Simulation summary

- HfO2 (space group Pca21, #29), v_O–Ti_Hf center, charge +1, spin 1/2, on the O site with 4 Hf at a mean 2.18 Å, about C1 symmetry, nucleus: Hf with 7 O at 2.03 to 2.26 Å, 3.36 Å from the atom with the most spin: r²SCAN on HSE06 geometries (remark: the electron may be partly the host's own) atomic spin population (Voronoi partitioning) 0.004 electrons